Calculated properties

SCAN+rVV10 run on AuInSn (F-43m), (110) surface, 4.7 Å film (remark: doubtful) finished: N(E) within ~0.2 eV of EF = 0.560 states/eV per atom